First-principles data

r2SCAN on r2SCAN+rVV10 geometries predicts that one H2O molecule in amorphous ZrO2 (at one cell's lowest site, centred 2.1 Å from the nearest atom of the undisturbed glass, closest contact H to O 1.40 Å) (remark: not checked against measurements; a learned potential made the glass; for the intact gas, which may also react with the glass) has a solution energy (from the free gas, negative if bound) of -0.61 eV.
r2SCAN gives a Sn interstitial (Sn_i) in cobalt disilicide (Fm-3m, No. 225) (remark: not checked against measurements; it pushes an atom of Si off its site) a solution energy (against bulk Sn) of 3.19 eV.
optB86b-vdW on r2SCAN geometries predicts that Co on Si's site in Ti5Si3 (P63/mcm) (remark: not checked against measurements) has a solution energy (against bulk Co and bulk Si) of 1.86 eV.
r2SCAN+rVV10 on rescaled r2SCAN geometries gives F bound to the Al vacancy in titanium trialuminide (I4/mmm, No. 139) (energetically preferred Al site, F adjacent to 2 Ti and 2 Al, includes forming the vacancy, F2 gas as the fluorine source, removed atom going to pure aluminum) (remark: not checked against measurements) a solution energy (without zero-point energy) of -0.72 eV and a solution energy (with zero-point energy from r2SCAN) of -0.71 eV.
r2SCAN+rVV10 on rescaled r2SCAN geometries predicts that a Br interstitial (Br_i) in ruthenium (P6_3/mmc, No. 194) (ground-state configuration, Br adjacent to 4 Ru, Br2 gas as the Br reservoir) (remark: not checked against measurements; the small cell strains the interstitial, raising its energy) has a solution energy (without zero-point energy) of 9.48 eV and a solution energy (with zero-point energy from r2SCAN) of 9.54 eV.
r2SCAN predicts that nickel interstitial in amorphous SiO2 (charge state +1, EF at midgap, averaged over the lowest-energy site of each cell) (remark: not checked against measurements; a learned potential made the glass) has a solution energy (against bulk Ni) of 2.43 eV and a solution energy (against a free Ni atom) of -2.16 eV.
r2SCAN+rVV10 predicts that one H2 molecule in amorphous SiOₓ with x = 1.5 (modelled as Si44O66) (at one cell's lowest site, centred 2.98 Å from the nearest atom of the undisturbed glass, closest contact H to O 2.61 Å) (remark: not checked against measurements; the glass is a bond-switching model) has a solution energy (from the free gas, negative if bound) of -0.14 eV and a zero-point correction to the solution energy of 0.05 eV.
r2SCAN gives Mo on Si's site in WSi2 (I4/mmm) (rich limits set by the pure elements or spontaneous vacancies, ignoring other compounds) (remark: not checked against measurements; may not be converged with the cell's size) a solution energy (W-rich, Mo from bulk Mo) of 3.16 eV and a solution energy (Si-rich, Mo from bulk Mo) of 3.63 eV.
PBEsol on r2SCAN geometries predicts that a Na interstitial (Na_i) in molybdenum disilicide (I4/mmm, No. 139) (remark: not checked against measurements; may not be converged with the cell's size; it pushes an atom of Si off its site) has a solution energy (against bulk Na) of 7.63 eV.
rev-vdW-DF2 on r2SCAN+rVV10 geometries predicts that one H2O molecule in fluorosilicate glass (SiOF) with 7% F (modelled as Si36F8O68) (at one cell's lowest site, centred 2.63 Å from the nearest atom of the undisturbed glass, closest contact H to O 2.01 Å) (remark: not checked against measurements; the glass is a bond-switching model) has a solution energy (from the free gas, negative if bound) of -0.43 eV.
PBEsol on rescaled r2SCAN geometries predicts that the P–vacancy complex in iridium (Fm-3m, No. 225) (phosphorus uptake from gaseous P2 at a site bordered by 12 Ir, counting the cost of creating the vacancy) (remark: not checked against measurements) has a solution energy (without zero-point energy) of -0.10 eV and a solution energy (with zero-point energy from r2SCAN) of -0.10 eV.
HSE06 on r2SCAN geometries gives an interstitial Sb atom in porous organosilicate glass (SiCOH) with two methyls per three Si atoms (charge state +1, EF at midgap, averaged over the lowest-energy site of each cell) (remark: not checked against measurements; the glass is a bond-switching model) a solution energy (against a free Sb atom) of 0.09 eV.
HSE06 on r2SCAN geometries gives rhodium interstitial in amorphous HfO2 (charge state +3, EF at midgap, averaged over the lowest-energy site of each cell) (remark: not checked against measurements; a learned potential made the glass; the glass settled further in some cells) a solution energy (against a free Rh atom) of -1.87 eV.
DD-PBE0 on r2SCAN geometries predicts that an interstitial Zn in organosilicate glass (SiCOH) with a methyl-to-Si ratio of 1 (charge state +2, EF at midgap, averaged over the lowest-energy site of each cell) (remark: not checked against measurements; the glass is a bond-switching model) has a solution energy (against a free Zn atom) of 1.41 eV.
PBE0-D3(BJ) on r2SCAN+rVV10 geometries gives one CH4 molecule in hydrogenated amorphous silicon carbonitride (SiCN:H) with 39% H (modelled as Si36N22C28H54) (at one cell's lowest site, centred 2.81 Å from the nearest atom of the undisturbed glass, closest contact H to H 2.33 Å) (remark: not checked against measurements; the glass is a bond-switching model) a solution energy (from the free gas, negative if bound) of -0.34 eV.
rev-vdW-DF2 on r2SCAN+rVV10 geometries predicts that one H2O molecule in organosilicate glass (SiCOH) with 25% of its bridges as Si-CH2-Si (Si32C16O48H32 model) (at the minimum-energy site of one simulation cell, centre 2.26 Å from the closest atom of the guest-free glass, closest contact H···O = 1.95 Å) (remark: not checked against measurements; the glass is a bond-switching model) has a solution energy (from the free gas, negative if bound) of -0.52 eV.
RPBE on r2SCAN geometries predicts that Ti on Ta's site in Ta2N (P-31m) (remark: not checked against measurements) has a solution energy (against bulk Ti and bulk Ta) of -0.85 eV.
r2SCAN on r2SCAN+rVV10 geometries predicts that one H2O molecule in amorphous Al2SiO5 (at one cell's lowest site, centred 2.23 Å from the nearest atom of the undisturbed glass, closest contact H to O 1.61 Å) (remark: not checked against measurements; a learned potential made the glass; bonds of the glass change; for the intact gas, which may also react with the glass) has a solution energy (from the free gas, negative if bound) of -1.50 eV.
PBE0-D3(BJ) on r2SCAN+rVV10 geometries gives one He atom in low-density amorphous SiO2 (at the minimum-energy site of one simulation cell, centre 3.11 Å from the closest atom of the guest-free glass, closest contact He···O = 3.12 Å) (remark: not checked against measurements; the glass is a bond-switching model) a solution energy (from the free gas, negative if bound) of -0.05 eV.
r2SCAN+rVV10 on r2SCAN geometries gives yttrium interstitial in amorphous Al2O3 (charge state +3, EF at midgap, averaged over the lowest-energy site of each cell) (remark: not checked against measurements; a learned potential made the glass; the glass settled further in some cells) a solution energy (against bulk Y) of -4.04 eV and a solution energy (against a free Y atom) of -8.37 eV.
RPBE on r2SCAN geometries gives interstitial Ge in Ti2N (P42/mnm) (remark: not checked against measurements; a lower, disordered structure isn't counted; it pushes an atom of N off its site) a solution energy (against bulk Ge) of 3.50 eV.
RPBE on r2SCAN geometries predicts that a Mo-for-Cu substitution (Mo_Cu) in copper dialuminide (I4/mcm, No. 140) (chemical potentials bounded by the elemental phases or spontaneous vacancy formation, competing compounds not considered) (remark: not checked against measurements) has a solution energy (Cu-rich, Mo from bulk Mo) of 1.11 eV and a solution energy (Al-rich, Mo from bulk Mo) of 0.65 eV.
DD-PBE0 on r2SCAN geometries predicts that an extra Ru atom in amorphous AlN (charge +1, Fermi level at mid-gap, mean over cells' lowest sites) (remark: not checked against measurements; a learned potential made the glass) has a solution energy (against a free Ru atom) of -2.81 eV.
r2SCAN+rVV10 on rescaled r2SCAN geometries predicts that the S–vacancy complex in molybdenum (Im-3m, No. 229) (relative to the vacancy-free host, S adjacent to 13 Mo, H2S as S source and H2 as by-product) (remark: not checked against measurements) has a solution energy (without zero-point energy) of 1.41 eV and a solution energy (with zero-point energy from r2SCAN) of 1.30 eV.
RPBE on r2SCAN geometries predicts that a Zn interstitial (Zn_i) in titanium disilicide (Fddd, No. 70) (remark: not checked against measurements) has a solution energy (against bulk Zn) of 2.84 eV.
PBEsol on rescaled r2SCAN geometries predicts that a C interstitial (C_i) in purple plague (Fm-3m, No. 225) (energetically preferred site, surrounded by 4 Al and 1 Au, C chemical potential from diamond) (remark: not checked against measurements) has a solution energy (without zero-point energy) of 3.33 eV.
PBEsol on r2SCAN geometries predicts that Mn on Sc's site in Al3Sc (Pm-3m) (remark: not checked against measurements) has a solution energy (against bulk Mn and bulk Sc) of 2.16 eV.
rev-vdW-DF2 on r2SCAN+rVV10 geometries gives one Kr atom in porous organosilicate glass (SiCOH) with two methyl groups to three Si (modelled as Si27C18O45H54) (at one cell's lowest site, centred 3.15 Å from the nearest atom of the undisturbed glass, closest contact Kr to H 3.21 Å) (remark: not checked against measurements; the glass is a bond-switching model) a solution energy (from the free gas, negative if bound) of -0.25 eV.
PBEsol on r2SCAN geometries gives tungsten interstitial in amorphous TaC (seeded in the largest open-volume sites and relaxed, site-averaged) (remark: not checked against measurements; a learned potential made the glass; the glass settled further at some sites) a solution energy (against bulk W) of -0.70 eV.
r2SCAN predicts that C bound to the Si vacancy in iridium monosilicide (Pnma, No. 62) (4-fold Ir-coordinated C, relative to the defect-free host, chemical potentials of diamond and pure Si) (remark: not checked against measurements) has a solution energy (without zero-point energy) of 4.18 eV.
r2SCAN+rVV10 predicts that one HF molecule in phosphosilicate glass with one P to eight Si (modelled as Si32P4O74) (at one cell's lowest site, centred 2.61 Å from the nearest atom of the undisturbed glass, closest contact H to O 1.53 Å) (remark: not checked against measurements; the glass is a bond-switching model) has a solution energy (from the free gas, negative if bound) of -0.74 eV and a zero-point correction to the solution energy of 0.08 eV.
r2SCAN gives a Ru-for-P substitution (Ru_P) in molybdenum phosphide (P-6m2, No. 187) (remark: not checked against measurements) a solution energy (against bulk Ru and bulk P) of 4.60 eV.